{"formula": "gas-phase reaction Zr(NEt2)4 → Zr(NHEt)(NEt2)3 + C2H4", "xc": "PBE0-D3(BJ)", "remark": "not checked against measurements", "298 K reaction enthalpy [kJ mol⁻¹]": 87.8, "ΔS(298 K, 1 bar) for the reaction [J/(mol K)]": 164}
{"formula": "perovskite SrTiO₃ with 5 Ti replaced by Hf in a supercell of 8 formula units", "case": "one quasi-random cell, stress-free, space group P1, pseudocubic axes a ≤ b ≤ c", "xc": "DFT (PBEsol)", "remark": "the same calculation in PBEsol on the r2SCAN+rVV10 structure missed its lab check", "ion-clamped dielectric constant in the a direction": 4.87, "high-frequency dielectric constant along b": 4.98, "optical permittivity ε∞ along c": 4.88}
{"formula": "amorphous ternary oxide containing indium and zinc in a mole ratio of 1 to 3", "case": "Zn atom (bonded to 5 O; to 4 O without the defect; 2.45 Å from the defect) at interstitial H (charge -1; as a hydroxyl; nearest metals Zn at 2.3 Å, Zn at 2.4 Å, In at 2.7 Å, Zn at 2.7 Å and Zn at 2.8 Å)", "xc": "r2SCAN meta-GGA", "remark": "not checked against measurements; a learned potential made the glass; it may ionize in a larger cell; metals trap two of the electrons, and in HSE06 such forms are almost never as stable as charge +1; without the cell's charged background, about 0.2 eV higher per unit of positive charge; with the core hole its sign may differ", "Zn 1s binding energy shift in the initial-state approximation, relative to the Zn mean in the pristine film [eV]": -0.42, "Zn 1s binding energy shift in the initial-state approximation, relative to the same atom without the defect [eV]": -0.47}
{"formula": "gas-phase reaction BCpMe2 → BCpMe + Me", "xc": "a collision-limit estimate on r2SCAN-D4//PBE0-D3(BJ)", "remark": "not checked against measurements", "log10 of the upper-bound first-order rate constant (s⁻¹) in the high-pressure limit at 200 °C": -22.1, "log10 of the upper-bound first-order rate constant (s⁻¹) in the high-pressure limit at 300 °C": -15.0, "log10 of the upper-bound first-order rate constant (s⁻¹) in the high-pressure limit at 400 °C": -10.0}
{"formula": "Si₄₀O₄₀N₁₈C₁₀H₁₄ model of amorphous SiOCN with 11 at.% hydrogen", "case": "reaction Si-N + H2 → Si-H + H-N of one molecule with one Si-N bond, at one 1.77 Å bond picked as typical, with the attacked Si bonded to 1 O, 2 N and 1 C, and the leaving N to 3 Si at angles of 107° and 122° to the bond", "xc": "r2SCAN+rVV10", "remark": "not checked against measurements; the glass is a bond-switching model", "energy of the unreacted molecule adjacent to the bond vs. the isolated molecule and guest-free glass [eV]": 1.34}
{"formula": "beta-Si₃N₄", "case": "antisite nitrogen on the silicon sublattice, charge -2, spin 1/2, about C1 symmetry, nucleus: N with 2 Si at 1.61 to 1.62 Å, 2.58 Å from the atom with the most spin", "xc": "PBEsol on HSE06 geometries", "¹⁴N Fermi contact hyperfine constant [MHz]": 6.27, "¹⁴N dipolar HFCC A_dip (A∥ = A_iso + 2A_dip) [MHz]": 1.85, "CQ(¹⁴N) [MHz]": 0.81, "local spin population from Voronoi analysis [electrons]": 0.036}
{"formula": "the reaction TaBr4* → TaBr3* + Br* on N-terminated ε-TaN(10-11)", "xc": "optB88-vdW//rev-vdW-DF2", "remark": "this method puts whole depositions too far uphill", "reaction energy relative to isolated adsorbed species, without coadsorbate interactions [eV]": -0.74}
{"formula": "bare Si(100), with buckled dimers (p(2×2))", "case": "band of the rock of CH2 bonded to C and N (mixed with the rock of CH3 bonded to C; 4 modes per cell) at the reacting site after the step Hf(NEtMe)4 → Hf(NEtMe)3* + NEtMe*, 1.2 nm² cell", "xc": "DFT (PBEsol)", "remark": "not checked against measurements; the product may have lower forms; rough, from few k-points", "sum of the two in-plane components of the infrared intensity per cell [km/mol]": 28}
{"formula": "AlH(N(CH3)2)2 adsorbed on Al-terminated γ-TiAl(110)", "xc": "RPBE//rev-vdW-DF2", "remark": "the same calculation in rev-vdW-DF2 missed its lab check", "surface binding energy of the adsorbate, Eb (negative if bound) [eV]": -1.63, "E_form using solid Al and CH₄, NH₃ and H₂ gases as references [eV]": 2.93}
{"formula": "interstitial H in amorphous InGaZnO4 of low density (5.53 g/cm³)", "case": "168-atom sample no. 3, Fermi level at the conduction band minimum, against ½H2", "xc": "HSE06 (relaxed in HSE06)", "remark": "a learned potential made the glass; not checked against measurements; includes a lasting rearrangement of the glass", "lowest formation energy over all sites for a hydroxyl next to two trapped electrons at charge -1 [eV]": -0.04}
{"formula": "Mo(110) (clean surface)", "case": "reaction MoO2Cl2 → MoO2Cl* + Cl* at a full inhibitor layer of trimethoxy(phenyl)silane (bound by SiPh(OMe)3 → SiC9H13O3* + ½ H2; 1.3 per nm²), less one molecule per cell,, 1.54 nm² cell, gas at 10 Pa", "xc": "transition-state theory on rev-vdW-DF2//r2SCAN+rVV10", "remark": "not checked against measurements; an upper limit; with estimated vibrations", "log10(r_net / s⁻¹) per site at 250 °C, competing reactions neglected": 4.2, "log10(r_net / s⁻¹) per site at 400 °C, competing reactions neglected": 4.2, "log10(r_net / s⁻¹) per site at 550 °C, competing reactions neglected": 4.1}
{"formula": "interstitial C at the (112)[1-10] symmetric tilt grain boundary in θ-CuAl2", "case": "one solute atom per 0.83 nm²", "xc": "r2SCAN meta-GGA", "remark": "not checked against measurements", "segregation energy for the energetically preferred site, interstitial solute in bulk CuAl₂ as reference (negative = stable segregation) [eV]": -0.30}
{"formula": "fluorine-terminated m-HfO₂(1̄11) with a F surface density of 18.3 nm⁻²", "case": "reaction Hf(NH2)* + 3 F* → Hf vacancy + HfF3(NH2)(g) at a top Hf atom (originally bonded to already come out onto the surface, 6.3 Å from its site, and has 6 F), in a rebuilt form of the surface, 1.31 nm² cell", "xc": "ωB97M-V//r2SCAN+rVV10", "remark": "not checked against measurements; the surface has many rebuilt forms, and lower ones may exist; the surface is metastable, as it has a lower form", "etch product desorption energy [eV]": 3.25}
{"formula": "isolated neutral N–As diatomic system", "case": "lowest electronic state found, head-on collision, by centre-of-mass energy", "xc": "scalar-relativistic ωB97M-V", "remark": "not checked against measurements", "minimum approach distance at an energy of 1000 eV [Å]": 0.3884, "minimum approach distance at an energy of 3000 eV [Å]": 0.2432}
{"formula": "N vacancy close to the GaN(0001)/Al₂O₃ interface", "case": "0.9 Å into the GaN from interface 2, the N face, (000-1), of GaN against Al2O3, at a site bonded to 1 Al + 3 Ga", "xc": "HSE06 hybrid DFT", "remark": "one site in one model; this method missed its lab check", "69Ga isotropic hyperfine interaction at the main spin-bearing atom, charge state +2 [MHz]": 185.2}
{"formula": "splitting of surface-bound SiCl₂OC(CH₃)(CHC(CH₃)(O)) into acac* and SiCl₂* on the Co/Si-terminated (100) facet of CoSi", "case": "acac: acetylacetonate", "xc": "r2SCAN+rVV10//rev-vdW-DF2", "remark": "not checked against measurements; the slab's lower magnetic state isn't used", "reaction energy relative to isolated adsorbed species, without coadsorbate interactions [eV]": 0.59}
{"formula": "the 180° domain wall on (110) in polar orthorhombic (Pca21) Hf0.75Zr0.25O2", "case": "with the tetragonal pattern kept and the polar layers shifted by half a cell, cations ordered with one Zr in each 12-atom cell", "xc": "r2SCAN meta-GGA", "remark": "not checked against measurements", "domain wall energy [mJ/m²]": 388.1, "barrier for rigid one-step wall motion, O staying in its cation tetrahedron [mJ/m²]": 30.1, "polarization jump across the domain wall, O kept within its cation tetrahedron [μC/cm²]": 104.1}
{"formula": "aqueous Si–N cleavage of the Si(NHSiH₃)₃-NH₂ cluster model of SiN_x with water as the reactant and NH₃ as the promoter", "case": "3 further explicit waters, etchant at 1 mol/L, associative path", "xc": "ωB97M-V/C-PCM//B3LYP-D4", "remark": "this method missed its lab check", "free energy of the pre-reaction complex with respect to the isolated reactants at 25 °C [kJ mol⁻¹]": 25.8, "relative Gibbs energy of TS1 (Si-O bond forming and H transfer, 25 °C, separated reactants taken as zero) [kJ mol⁻¹]": 81.4, "Gibbs free energy of the first intermediate (adduct) relative to the separated reactants at 25 °C [kJ mol⁻¹]": 76.6, "ΔG of TS2 vs. separated reactants (H transfer, 25 °C) [kJ mol⁻¹]": 77.5, "G_rel of intermediate 2 (adduct, 25 °C, reference: reactants at infinite separation) [kJ mol⁻¹]": 18.8, "Gibbs free energy of the product complex relative to the separated reactants at 25 °C [kJ mol⁻¹]": -13.9}
{"formula": "gaseous MoCp2F", "case": "name: bis(cyclopentadienyl)fluoromolybdenum", "xc": "ωB97M-V//ωB97X-D3(BJ)", "remark": "spin-contaminated", "change in cation energy upon geometry optimization from the neutral structure [eV]": -0.21}
{"formula": "Hf in place of Ti at the 180° domain wall on (100) in tetragonal PbTiO3", "case": "with a and b clamped to SrTiO3, charge 0, defect at (0.5, 0.5, 0.5) of the non-polar parent's cell, one defect per 65 Å² of wall, wall moving held flat", "xc": "PBEsol on r2SCAN+rVV10 geometries", "remark": "not checked against measurements", "easier-direction activation barrier for a domain-wall step across the defect [eV]": 0.213, "domain-wall step barrier through the defect, harder direction [eV]": 0.214, "overall energy barrier for the domain wall to pass the defect, easier direction [eV]": 0.388, "overall energy barrier for the domain wall to pass the defect, harder direction [eV]": 0.388, "domain-wall motion barrier without the defect, for the same wall area [eV]": 0.317}
{"formula": "bare, unpassivated (110) RuAl", "case": "Si atom (in C4H12N2Si; bonded to 2 N, and to 2 Ru and Al of the surface) of reacted SiH2(NMe2)2 (split into C4H12N2Si (on Al and Ru) and 2 × H (on Ru)), coverage 1.00 per nm²", "xc": "RPBE ΔSCF on r2SCAN+rVV10 geometries", "remark": "not checked against measurements; other products may be lower", "core-level Si 2p3/2 binding-energy shift (relative to Si bonded to 2 H and 2 N in gaseous SiH2(NMe2)2, after adding the adsorbate-free surface's work function) [eV]": -1.63}
{"formula": "GaSb", "sg": "F4̄3m", "case": "antiphase boundary with (110) as its boundary plane, with 10×10²⁰ free electrons per cm³", "xc": "r2SCAN meta-GGA", "dilatation normal to the fault plane [Å]": 0.03}
{"formula": "sinoite (Si₂N₂O)", "case": "nitrogen-site carbon, charge 0, spin 1/2, about C1 symmetry, nucleus: Si with 1 O at 1.62 Å and 3 N at 1.72 to 1.73 Å, 4.44 Å from the atom with the most spin", "xc": "HSE06 hybrid DFT", "remark": "the isotropic part lacks core polarization", "weakest principal silicon-29 hyperfine coupling [MHz]": -5.11, "middle principal silicon-29 HFC value by magnitude [MHz]": -5.21, "²⁹Si principal hyperfine coupling constant of largest magnitude [MHz]": -7.53}
{"formula": "NaZnSb", "sg": "P4/nmm", "case": "r2SCAN structure", "xc": "PBEsol + Boltzmann transport with a constant mean free path", "remark": "not checked against measurements; it has a gap, or nearly one, in some functional, so may be no metal", "transverse ordinary magnetoresistance Δρ/ρ0 (three-axis mean, B × mean free path = 100 T·nm) [%]": 6.2, "transverse ordinary magnetoresistance Δρ/ρ0 (three-axis mean, B × mean free path = 1000 T·nm) [%]": 140, "longitudinal Lorentz-force magnetoresistance Δρ/ρ0 (three-axis mean, B × mean free path = 100 T nm) [%]": 2.2, "longitudinal Lorentz-force magnetoresistance Δρ/ρ0 (three-axis mean, B × mean free path = 1000 T nm) [%]": 16}